Calculations on a free-standing (010) film of 6 cation layers cut from polar orthorhombic (Pca21) HfO2 (polar axis c, 2×1 cell, bare, doped with 2 La for Hf and 1 O vacancy per 53 Å² cell, dopants in the second cation layer at the face with the higher vacuum level before doping) with r2SCAN+rVV10 (remark: not checked against measurements) yield a mean CN_eff(La) of 7.15, a mean La bond distance of 2.452 Å, an average Bader effective charge of La of 2.19 e, a d_min(La–La) of 4.76 Å, a minimum distance between La and the oxygen vacancy of 2.01 Å and a mean change in the vectors of bonds distant from the dopant sites of 0.07 Å.